We ran r2SCAN meta-GGA on substitutional Si on the Zr site complexed with substitutional Si on the Zr site in monoclinic zirconium dioxide in No. 14 (q = 0) and found that its Bader charge of Zr (one atom 4.0 Å from the defect's centre) is 2.65 e, its Bader charge of O (one atom 4.5 Å from the defect's centre) is -1.29 e, its Bader charge of O (one atom 4.9 Å from the defect's centre) is -1.36 e and its Bader charge of Zr (one atom 5.4 Å from the defect's centre) is 2.67 e.

When a Zr atom (in ClZr; bonded to Cl, and to 3 O of the surface) of the adsorbed product of the step O-H* + (O)2ZrCl2* → (O)3ZrCl* + HCl (earlier: ZrCl4 binds at O-H and loses Cl as HCl, then the grafted group loses Cl as HCl to another O-H) on hydroxylated alpha-phase Al2O3 (0001) with 15.3 × 10¹⁴ bridging OH groups per cm² (at a coverage of 0.73/nm²) is calculated with r2SCAN on r2SCAN+rVV10 geometries (remark: the product may have lower forms), the Bader charge of Zr (ground state) is 2.53 e, the Bader charge of Zr (with the core hole, counting its charge) is 2.57 e and the adsorbate's gain of Bader electrons with the core hole (which overstates the charge transfer) is 0.73.

When an added Zr atom in a-Ta50Si20N30 (relaxation started from the biggest holes in the network, averaged over sites) is calculated with r2SCAN meta-GGA (remark: a learned potential made the glass), the Bader charge of Zr (at the easiest hop's saddle) is 1.61 e, the Bader volume of Zr (at the easiest hop's saddle) is 13.3 Å³, the magnetic moment of Zr (at the easiest hop's saddle) is 0 μB and the distance from Zr to its nearest atom (at the easiest hop's saddle) is 2.14 Å.

We ran r2SCAN on r2SCAN+rVV10 geometries on a Zr atom (bonded to 3 N and 5 C, and to N of the surface) of intact adsorbed ZrCp(NMe2)3 on clean, distorted cubic TaN(100) surface (at a coverage of 0.65/nm²) (remark: the thin slab distorts; the surface is metastable, as it has a lower form) and found that its Bader charge of Zr (ground state) is 2.20 e, its Bader charge of Zr (with the core hole, counting its charge) is 1.81 e and its adsorbate's gain of Bader electrons with the core hole (which overstates the charge transfer) is 1.22.

When substitutional Zr on the Hf site in hafnium diboride in No. 191 is calculated with r2SCAN meta-GGA, the Bader charge of Zr is 1.64 e, the magnetic moment of Zr is 0 μB, the relaxation volume is 1.2 Å³, the shortest Zr-B distance is 2.52 Å and the shortest Zr-Hf distance is 3.14 Å.

When isolated Zr atom on substrate-free single-layer h-BN with a 21.8° misorientation tilt boundary of pentagons and heptagons having homonuclear N-N bonds (adsorbed state for incidence from below) is calculated with r2SCAN+rVV10, the Bader charge of Zr is 0.44 e, the Hirshfeld moment of Zr is 3.10 μB, the net spin moment is 4 μB, the shortest Zr-N distance is 2.47 Å and the shortest Zr-B distance is 2.53 Å.